Computed values

tetragonal Ni2PdTi(1 1 1) slab (space group #123), slab: large by BEEF-vdW, on RPBE's structures -> adsorption energy ΔE_C calculated with the BEEF-vdW functional 2.04 eV, adsorption energy ΔE_O calculated with the BEEF-vdW functional -1.10 eV, E_ads(C) − E_ads(O) (BEEF-vdW) 3.14 eV
Pt4Zn3Al (space group P4/mmm), (104) surface, slab: large by BEEF-vdW, on RPBE's structures -> adsorption energy ΔE_C calculated with the BEEF-vdW functional 3.28 eV, adsorption energy ΔE_O calculated with the BEEF-vdW functional -0.63 eV, E_ads(C) − E_ads(O) (BEEF-vdW) 3.90 eV